DFT results

According to r2SCAN meta-GGA, BaYGe2 [Pmmn] has an atomic volume of 27.8 A^3/atom. According to r²SCAN+U, Cu3VO4 [I-42m] has a total magnetic moment per atom of 0.00 μB per atom. At the HSE06 hybrid DFT level, NiCoMnMo4B7N7Se2S6Cl6 [P3] shows a calculated smallest direct band-gap energy Eg,dir of 1.86 eV. According to r2SCAN meta-GGA, AlRuO4 [P-421m] has a largest atomic magnetic moment of 1.41 Bohr magnetons, a volume magnetization μ0M of 0.00 T and an energy of the lowest non-ferromagnetic order relative to the ferromagnetic state of -139 meV per magnetic atom. At the r2SCAN meta-GGA level, InGe3N5 [P21] shows a total magnetic moment per atom of 0.00 μB per atom. At the r²SCAN+rVV10 level, CuTi2SbO6 [Pbca] shows a crystallographic density Dx of 5.47 g/cc, an E_compound − E_competing phases of 75 meV atom⁻¹ and a cohesive energy of the solid of 5.81 eV atom⁻¹. At the r2SCAN meta-GGA level, Pt2NiIn [P4/mmm] (remark: the magnetic order is undecided) shows a largest atomic magnetic moment of 0.62 Bohr magnetons, a volume magnetization μ0M of 0.00 T, a magnitude of the spin polarization at the Fermi level of 0.00 % and an energy of the lowest non-ferromagnetic order relative to the ferromagnetic state of -3 meV per magnetic atom. At the r2SCAN meta-GGA level, CrTa2O7 [I-4m2] shows a formation enthalpy of -2.74 eV atom⁻¹. At the r²SCAN+rVV10 level, TiSbTe4 [P3] shows a formation enthalpy of -0.45 eV atom⁻¹. According to r²SCAN+rVV10, the WTe2 (001) surface [Pmn21] has a surface energy of 0.18 J/m². According to r2SCAN meta-GGA, Hf2TaC3 [P63/mmc] has a crystallographic density Dx of 13.28 g/cc, a cohesive energy of the solid of 8.18 eV atom⁻¹ and a N(EF) of 0.469 per eV per atom. According to HSE06 hybrid DFT, CdAlSbSe [Cc] has a calculated smallest direct band-gap energy Eg,dir of 1.58 eV. According to r2SCAN meta-GGA, MgMn2Pd3 [P2/m] has a largest atomic magnetic moment of 4.15 Bohr magnetons, a volume magnetization μ0M of 0.00 T, a magnitude of the spin polarization at the Fermi level of 0.00 % and an energy of the lowest non-ferromagnetic order relative to the ferromagnetic state of -113 meV per magnetic atom. At the r²SCAN+rVV10 level, CuFe2GeC2O4F12 [P-1] shows a net magnetization per magnetic atom after relaxation of the spin directions of 0.33 Bohr magnetons. At the r²SCAN+rVV10 level, Fe4S3 [Pna21] shows a formation enthalpy of -0.36 eV atom⁻¹. At the HSE06 hybrid DFT level, TiTcO4 [I41md] shows a calculated smallest direct band-gap energy Eg,dir of 1.75 eV. According to DFT (PBEsol), Ti2VFe3 [P63/mmc] (remark: the magnetic order is undecided) has a total magnetic moment per atom of 0.00 μB per atom. According to r²SCAN+DMFT at 600 K with a fixed double counting, Fe4Rh3Pd [P4/mmm] has a mean long-time local moment on iron in dynamical mean-field theory of 2.80 Bohr magnetons. At the r²SCAN+rVV10 level, NiAuTe [Cm] shows a total magnetic moment per atom of 0.00 μB per atom. At the r²SCAN+rVV10 level, Ti3NbP5 [P3m1] shows a crystallographic density Dx of 4.64 g/cc and an E_compound − E_competing phases of 41 meV atom⁻¹. According to r²SCAN+U, Sc3WO6 [R-3] has a shear modulus of 74 GPa and a Young modulus of 197 GPa. According to r²SCAN+rVV10, MgMo2Se7 [P21] has a formation enthalpy of -0.71 eV atom⁻¹. At the r²SCAN+DMFT on the frontier bands at 600 K with U = 2.4 eV and J = 0.28 eV level, Na2NbSe3 [P63/mcm] (u: 2.4, j: 0.28, bands: r2scan, kelvin: 600) shows an instantaneous local moment √⟨m_z²⟩ from DMFT for the frontier bands of 1.01 Bohr magnetons. According to r²SCAN+U, SrNi2O4 [P21/m] has a crystallographic density Dx of 5.30 g/cc and an E_compound − E_competing phases of 78 meV atom⁻¹.